Calculated properties

Crystal & Space group & Method & Result \\
\hline
K3SnPo3 & P21/c & DFT-r2SCAN & r2SCAN-calculated ε$_{inf}$ 6.37 \\
Co5Al4P2 & P-3m1 & DFT-r2SCAN & formation enthalpy -0.42 eV atom⁻¹ \\
CaGd2Al4SiO12 & I41/acd & DFT-HSE06 & computed energy band gap 6.39 eV \\
Sr$_{3}$In & Fm$\bar{3}$m, no. 225 & DFT-r2SCAN & V/N 40.0 Å^3/atom \\